Simulation summary

At the rev-vdW-DF2//r2SCAN+rVV10 level, the reaction Mo(NMe2)4 → C8H23MoN4* + H* (by C-H scission; Mo(NMe2)4 = tetrakis(dimethylamido)molybdenum) at a full inhibitor layer of aniline (bound by aniline → C6H6N* + ½ H2; 2.7 per nm²), less one molecule per cell, on W(110) (clean surface) (1.48 nm² cell) (remark: not checked against measurements; an unconfirmed saddle) shows a transition-state energy (relative to the separated reactants) of -0.19 eV and a shift of the transition-state energy by the inhibitor (inhibited less uninhibited surface, each at its best site) of 3.63 eV. According to transition-state theory on HSE06-D3(BJ)//r2SCAN+rVV10, tetrakis(ethylmethylamido)hafnium adsorbed on a-SiO2 (F coverage: 4.1 nm⁻²) (1.45 nm² cell, gas at 10 Pa) (remark: not checked against measurements; one patch of a glass that a learned potential made; the slab has a lower form) has a log10 of the equilibrium fractional coverage by the intact molecule, ignoring reactions (250 °C) of -7.1. According to transition-state theory on optB88-vdW//r2SCAN+rVV10, HfI4 adsorbed on a full inhibitor layer of bis(dimethylamino)dimethylsilane (bound by SiMe2(NMe2)2 + H* → SiC4H12N* + C2H7N; 1.7 per nm²), less one molecule per cell, on a-HfO2 slab with 6.7 surface OH per nm² (1.19 nm² cell, gas at 10 Pa) (remark: not checked against measurements; one patch of a glass that a learned potential made; with estimated vibrations) has a log10 of the equilibrium fractional coverage by the intact molecule, ignoring reactions (250 °C) of -1.5. According to transition-state theory on r2SCAN+rVV10, the reaction C4H7O2* → C3H7* + CO2 at a full inhibitor layer of butanoic acid (bound by nPrCOOH → C4H7O2* + ½ H2; 6.1 per nm²) on Cu(111) (clean surface) (1.48 nm² cell) (remark: this method missed its lab check on layers' densities and losses; faster ways of decomposing weren't searched; with estimated vibrations) has a log10 of the net rate per site in s⁻¹, ignoring competing reactions (150 °C) of -19.6, a log10 of the net rate per site in s⁻¹, ignoring competing reactions (250 °C) of -13.3, a log10 of the net rate per site in s⁻¹, ignoring competing reactions (350 °C) of -9.1 and a log10 of the net rate per site in s⁻¹, ignoring competing reactions (450 °C) of -6.0. At the r2SCAN+rVV10 level, the reaction imidazole → C3H3N2* + H* (by C-H scission) on Ru(0001) (clean surface) (1.01 nm² cell) (remark: not checked against measurements) shows a reaction energy (from the separated reactants to the adsorbed products) of -2.35 eV. According to transition-state theory on r2SCAN+rVV10, the reaction [C2H6N]* + RuCpEt(CO)2 → [C2H6N]Ru(C5H5)Et(CO)* + CO (RuCpEt(CO)2 = dicarbonyl(cyclopentadienyl)(ethyl)ruthenium) at a full inhibitor layer of bis(dimethylamino)dimethylsilane (bound by SiMe2(NMe2)2 → SiC4H12N* + C2H6N*; 1.1 per nm²) on bare TiN(100) slab (1.78 nm² cell, gas at 10 Pa) (remark: not checked against measurements; an unconfirmed saddle; its electronic state is in doubt; with estimated vibrations) has a log10 of the prefactor of the reaction from the adsorbed state in s⁻¹ (250 °C) of 13.1 and a log10 of the rate constant of the reaction from the adsorbed state in s⁻¹ (250 °C) of -11.5. According to transition-state theory on optB88-vdW//r2SCAN+rVV10, (cyclopentadienyl)tris(dimethylamido)hafnium adsorbed on a full inhibitor layer of octylphosphonic acid (bound by OctPO3H2 + NH2* → PC8H18O3* + NH3; 4.3 per nm²), less one molecule per cell, on amorphous Si3N4 with 4.3 NH2 and 4.3 NH per nm² (1.16 nm² cell) (remark: not checked against measurements; one patch of a glass that a learned potential made; the reference layer relaxed to a lower form; the slab has a lower form; with estimated vibrations) has a log10 of the rate constant of molecular desorption in s⁻¹ (150 °C) of 8.9, a log10 of the rate constant of molecular desorption in s⁻¹ (250 °C) of 10.9 and a log10 of the rate constant of molecular desorption in s⁻¹ (350 °C) of 12.2. According to r2SCAN+rVV10, the reaction C5H14NSi* → CH2* + C4H12NSi* at a full inhibitor layer of (dimethylamino)trimethylsilane (bound by SiMe3(NMe2) → SiC5H14N* + ½ H2; 2.0 per nm²) on Mo(110) (clean surface) (1.54 nm² cell) (remark: this method missed its lab check on layers' densities and losses; the products may lie far above their lowest places) has a reaction energy (to the adsorbed products) of -0.34 eV.